Calculated properties

PBE gives the (001) surface of TiGeSi (space group C2/c) (10.9 Å film) a work function φ of 3.9 eV.

RPBE predicts that a (001)-oriented GeSiO₄ surface (space group P2₁/c) (thickness t = 9.4 Å) has an electron affinity χ of 4.3 eV.

SCAN predicts that Cd substituting for Bi (Cd_Bi) in a sheet of BiSnSbSe₄ (site fraction 1/4) (remark: doubtful) has a work function φ of 5.7 eV.

PBE+D3(BJ) predicts that lithium indium oxide (LiInO₂) (space group P4/nmm) (+1.5% biaxial strain in the (001) plane, indexed on the ordered cell) has an a-axis length of 3.374 angstrom and a length of lattice vector c of 8.285 angstrom.